DFT results

formula & system & theory & remark & energy of mixing from Fe2SSe and Fe2STe as such sheets [meV/atom] \\
\hline
Fe8 S4 Se1 Te3 & 2D form & SevenNet-0 (machine-learned potential) & doubtful: the cell and its end members may not have kept one structure & 1.594 \\